DFT results

| crystal | space group | method | result |
|---|---|---|---|
| CsNpF6 | R-3 | r2SCAN shifted to the HSE06 gap | long-wavelength refractive index 1.54; electronic dielectric constant 2.36; refractive index at a wavelength of 589 nm 1.55; Δn(λ → ∞) 0.022; 589 nm birefringence 0.023; Abbe number V_d 57 |
| Tl2MoBr6 | I4/m, No. 87 | r2SCAN+U+rVV10 shifted to the HSE06 gap | long-wavelength refractive index 2.39; electronic dielectric constant 5.72; refractive index at a wavelength of 589 nm 2.16; Δn(λ → ∞) 0.256; 589 nm birefringence 0.193; direct absorption onset at α = 1 μm⁻¹ 1.49 eV |
| C24H28LiN8S4Sm | I-4, No. 82 | r2SCAN+rVV10 shifted to the HSE06 gap | long-wavelength refractive index 1.82; electronic dielectric constant 3.31; refractive index at a wavelength of 589 nm 1.88; Δn(λ → ∞) 0.131; 589 nm birefringence 0.144; Abbe number V_d 16 |
| MnGa2Se2S2 | P1, No. 1 | r2SCAN shifted to the HSE06 gap | long-wavelength refractive index 2.41; electronic dielectric constant 5.79; refractive index at a wavelength of 589 nm 2.55; Δn(λ → ∞) 0.035; 589 nm birefringence 0.043; Abbe number V_d 13 |